With HSE06, we obtain for BaLa2O4 (Pnma) a computed minimum direct energy gap of 4.59 eV.

With r2SCAN, we obtain for cubic Cs$_2$AgLaF$_6$ (Fm-3m) a rigidity modulus of 10 GPa and an elastic modulus of 29 GPa.

With r2SCAN, we obtain for tetragonal LiSr$_2$H$_4$ (I4/mmm) a magnetic moment of 0.14 μB per atom.

When Ti2AlC (P63/mmc) is measured, the density is 4.1 g/cm³ (211 MAX phase). Calculations on 211 MAX phase Ti$_2$AlC with r2SCAN yield a density ρ of 4.04 g cm⁻³, a formation energy ΔE$_{cp}$ relative to the most competing phases of -13 meV/atom, an E$_{coh}$ of 5.94 eV/atom and an electronic density of states at the Fermi level N(E$_F$) of 0.31 per eV per atom.

Calculations on cubic LuZrNi$_4$B (F-43m) with r2SCAN yield a density ρ of 8.43 g cm⁻³, an E$_{coh}$ of 5.09 eV/atom and an electronic density of states at the Fermi level N(E$_F$) of 0.982 per eV per atom.

With r2SCAN+U, we obtain for Cu4CrBr6Cl (F-43m) a site magnetic moment (max.) of 3.44 μ_B, a μ_0M_s of 0.11 T, an abs(P(E$_F$)) of 95 % and an energetic preference for ferromagnetism over the lowest-lying alternative ordering of 15 meV per magnetic atom.

With r2SCAN+U, we obtain for cubic Cs$_2$CeInI$_6$ (Fm-3m) (remark: the magnetic order is undecided) a site magnetic moment (max.) of 1.03 μ_B, a μ_0M_s of 0.00 T and an energetic preference for ferromagnetism over the lowest-lying alternative ordering of 0.0 meV per magnetic atom.

Calculations on rhombohedral Li$_2$SnBr$_6$ (R-3) with HSE06 yield a computed minimum direct energy gap of 3.17 eV.

Calculations on CeRhAs (Pnma) with PBE yield a computed E$_g$ of 0.00 eV.

Calculations on hexagonal CePtSi (P6$_3$/mmc) with r2SCAN yield a density ρ of 9.47 g cm⁻³, a formation energy ΔE$_{cp}$ relative to the most competing phases of 16 meV/atom, an E$_{coh}$ of 5.96 eV/atom and an electronic density of states at the Fermi level N(E$_F$) of 1.18 per eV per atom.

With r2SCAN, we obtain for Na3LuSnO5 (C2/m) a computed E$_g$ of 3.30 eV.

With r2SCAN+U+rVV10, we obtain for tetragonal CsFeO$_2$ (I-42d) a volume per atom of 18.2 Å³ per atom.

With PBE, we obtain for tetragonal Ga$_2$Te$_5$ (I4/m) a ΔH$_f$ of -0.24 eV/atom.

Calculations on YGeTaO6 (P312) with PBE yield a density ρ of 6.48 g cm⁻³, a formation energy ΔE$_{cp}$ relative to the most competing phases of 48 meV/atom and an E$_{coh}$ of 6.52 eV/atom.

As measured, SrCN2 (phase not stated) has a formation enthalpy of -72.5 kcal/mol (298 K). Calculations on α-SrCN$_2$ with r2SCAN yield a ΔH$_f$ of -0.98 eV/atom.

Calculations on orthorhombic Na$_2$PtS$_2$ (Cmc2$_1$) with PBE yield a magnetic moment of 0.00 μB per atom.

With r2SCAN+rVV10, we obtain for tetragonal LiMnSb (P4/nmm) a volume per atom of 22.2 Å³ per atom.

With a study of an altermagnet's splitting in HSE06 (with r2SCAN's k-mesh correction), we obtain for tetragonal NaMn$_4$HO$_4$ (I-4) (remark: from a coarse k-mesh) an average altermagnetic splitting ⟨ΔE⟩ from HSE06 of 0.131 eV.

With PBE, we obtain for Gd6FeSb2 (P-62m) a magnetic moment of 4.91 μB per atom.

With r2SCAN, we obtain for monoclinic Na$_2$FeO$_3$ (C2/m) a ΔH$_f$ of -1.67 eV/atom.

In experiments on BPO4 (I-4), the density is 2.81 g/cm³. Calculations on monoclinic BPO$_4$ (P2/c) with r2SCAN yield a density ρ of 3.01 g cm⁻³, a formation energy ΔE$_{cp}$ relative to the most competing phases of 28 meV/atom and an E$_{coh}$ of 5.91 eV/atom.

Calculations on monoclinic Ni$_2$PdCl$_6$ (P2$_1$/m) with PBE yield a volume per atom of 24.7 Å³ per atom.

Calculations on trigonal AlB$_3$O$_6$ (P-31m) with r2SCAN+rVV10 yield a magnetic moment of 0.00 μB per atom.

With r2SCAN+D3, we obtain for monoclinic (Cl$_2$O$_2$)(BrCl)$_2$ (C2) a ΔH$_f$ of 0.10 eV/atom.